Calculated properties

When orthorhombic YB3 (#55) is calculated with DFT (PBE), the bulk elastic modulus is 151 GPa.